Task: estimate the HSE06 on r²SCAN+rVV10 geometries result for polar orthorhombic (Pca21) Hf$_{0.5}$Zr$_{0.5}$O$_2$ with Ga on 3.12% of the cation sites and Ta on 3.12% of the cation sites (stress-free, one quasi-random Hf15Zr15GaTaO64 cell) (remark: not checked against measurements).
Answer: theoretical E$_g$ (counting any defect levels) 5.31 eV